We ran HSE on the carbon–hydrogen complex (C_{O}–H_{i}) in cubic In2O3 (charge 0, spin 1/2, about C1 symmetry, nucleus: In with 5 O at 2.14 to 2.22 Å and 1 C at 2.40 Å, 2.4 Å from the atom with the most spin) (remark: this charge is never the stable one; the isotropic part lacks core polarization) and found that its principal ¹¹⁵In hyperfine value (smallest in size) is -14.4 MHz, its principal ¹¹⁵In hyperfine value (middle in size) is -40.2 MHz and its principal ¹¹⁵In hyperfine value (largest in size) is -42.0 MHz. We ran HSE on the selenium–vacancy complex (Se_{P}–Vac_{P}) in ZB InP (charge +1, spin 1/2, about C1 symmetry, nucleus: In with 3 P at 2.56 to 2.62 Å and 1 In at 3.29 Å, 4.1 Å from the atom with the most spin) (remark: this charge is never the stable one; the isotropic part lacks core polarization) and found that its principal ¹¹⁵In hyperfine value (smallest in size) is 1424 MHz, its principal ¹¹⁵In hyperfine value (middle in size) is 1432 MHz and its principal ¹¹⁵In hyperfine value (largest in size) is 1594 MHz. When W on In's site next to a vacancy of Ga in InGaZnO4 (P2/m) (Ga and Zn ordered in rows, charge -1, spin 1/2, on the In site with 6 O at a mean 2.19 Å, about C1 symmetry, nucleus: In with 6 O at 2.13 to 2.31 Å, 3.34 Å from the atom with the most spin) is calculated with HSE (remark: sensitive to the k-mesh; the isotropic part lacks core polarization), the principal ¹¹⁵In hyperfine value (smallest in size) is 344 MHz, the principal ¹¹⁵In hyperfine value (middle in size) is 345 MHz and the principal ¹¹⁵In hyperfine value (largest in size) is 360 MHz.